GGA-PBEsol gives RuPdNi2Ge4 (space group Pm) a lattice constant a of 5.678 Å, a lattice constant b of 3.221 Å, a lattice constant c of 6.210 Å, a density of 8.997 g/cm³, a mean distance to the nearest neighbour of 2.399 Å and a β of the conventional cell of 90.20 °.

GGA-PBE gives La3Ti2N3O4 (space group Immm) a lattice constant a of 3.889 Å, a lattice constant b of 4.003 Å, a lattice constant c of 20.78 Å, a density of 6.351 g/cm³ and a mean distance to the nearest neighbour of 2.155 Å.

GGA-PBE gives strontium germanate (space group R32) a lattice constant a of 5.758 Å, a lattice constant c of 13.77 Å, a density of 5.249 g/cm³ and a mean distance to the nearest neighbour of 2.053 Å. Experimentally, SrGeO3 (triclinic, P-1) has a density of 4.47 g/cm³ (direct density measurement).

GGA-PBEsol gives TiNbCo4 (space group F-43m) a lattice constant a of 6.595 Å, a density of 8.718 g/cm³ and a mean distance to the nearest neighbour of 2.458 Å.

PBE+D3(BJ) predicts that InTaS2Se2 (space group Pm) (-0.5% biaxial strain in the (100) plane) has a lattice constant a of 5.833 Å, a lattice constant b of 3.598 Å, a lattice constant c of 6.650 Å, a density of 6.166 g/cm³, a mean distance to the nearest neighbour of 2.522 Å and a shortest distance from Ta to its first shell of neighbours of 2.405 Å.

r²SCAN gives FeB-type YPt (+1.2% uniaxial strain along [001]) a lattice constant a of 7.052 Å, a lattice constant b of 4.463 Å, a lattice constant c of 5.631 Å, a density of 10.64 g/cm³, a mean distance to the nearest neighbour of 2.897 Å and a shortest distance from Pt to its first shell of neighbours of 2.889 Å.

GGA-PBEsol gives CoNiGeSi (space group Pmmm) (at 6 GPa) a lattice constant a of 2.791 Å, a lattice constant b of 3.996 Å, a lattice constant c of 4.000 Å, a density of 8.129 g/cm³, a mean distance to the nearest neighbour of 2.437 Å and a shortest distance from Ge to its first shell of neighbours of 2.437 Å.

GGA-PBEsol predicts that Ta3W2Ru5 (space group P4/mmm) has a lattice constant a of 2.909 Å, a lattice constant c of 17.88 Å, a density of 15.53 g/cm³ and a mean distance to the nearest neighbour of 2.705 Å.

GGA-PBE predicts that HoMn6S8 (space group P1) has a lattice constant a of 6.193 Å, a lattice constant b of 6.197 Å and a lattice constant c of 6.221 Å.

GGA-PBEsol gives Co6Cu (space group R-3m) (-2% biaxial strain in the (0001) plane) a lattice constant a of 2.406 Å, a lattice constant c of 42.84 Å, a density of 9.674 g/cm³, a mean distance to the nearest neighbour of 2.406 Å, a shortest distance from Co to its first shell of neighbours of 2.406 Å and a longest distance from Co to its first shell of neighbours of 2.531 Å.

rev-vdW-DF2 gives Mn2AsBr (space group R3m) a lattice constant a of 3.722 Å, a lattice constant c of 21.28 Å, a density of 5.167 g/cm³ and a mean distance to the nearest neighbour of 2.475 Å.

GGA-PBE predicts that TiSn3O8 (space group Immm) has a lattice constant a of 6.354 Å, a lattice constant b of 6.757 Å, a lattice constant c of 6.768 Å, a density of 6.080 g/cm³, a mean distance to the nearest neighbour of 2.022 Å and a shortest distance from Ti to its first shell of neighbours of 1.982 Å.

GGA-PBEsol predicts that LaNiAl2 (space group Cmmm) (+0.75% biaxial strain in the (001) plane) has a lattice constant a of 4.302 Å, a lattice constant b of 17.84 Å, a lattice constant c of 4.171 Å, a density of 5.221 g/cm³, a mean distance to the nearest neighbour of 2.639 Å and a shortest distance from Ni to its first shell of neighbours of 2.430 Å.

GGA-PBEsol predicts that Pb6ZnSe7 (space group R-3m) (+2.4% uniaxial strain along [0001]) has a lattice constant a of 4.187 Å, a lattice constant c of 74.54 Å, a density of 8.193 g/cm³, a mean distance to the nearest neighbour of 2.978 Å, a shortest distance from Zn to its first shell of neighbours of 2.761 Å and a longest distance from Zn to its first shell of neighbours of 2.761 Å.

PBE+D3(BJ) predicts that VSnSe4 (space group P3m1) has a lattice constant a of 3.644 Å, a lattice constant c of 11.79 Å, a density of 5.943 g/cm³, a mean distance to the nearest neighbour of 2.611 Å, a shortest distance from Se to its first shell of neighbours of 2.540 Å and a longest distance from Se to its first shell of neighbours of 2.684 Å.

GGA-PBE predicts that Nb4V2Ir6Zn (space group R-3m) has a lattice constant a of 5.231 Å and a lattice constant c of 25.94 Å.